Calculated properties

| formula | space group | case | functional | ionization energy [eV] |
|---|---|---|---|---|
| InAlP2 | I-42d | (110) surface | r²SCAN+rVV10 | 5.76 |
| hexagonal SnCuY3S7(10-10) surface | P63, hexagonal | - | r²SCAN | 5.80 |